DFT results

We ran r2SCAN on an O atom (bonded to 3 In and 1 Ga at 2.01 to 2.22 Å) in amorphous In-Ga oxide (In:Ga = 2:1) (defect-free, quenched sample 8) (remark: such values missed their lab check; a learned potential made the glass) and found that its ¹⁷O quadrupole coupling C_Q (eQV_zz/h) is -2.06 MHz and its asymmetry parameter η of the electric field gradient tensor is 0.60.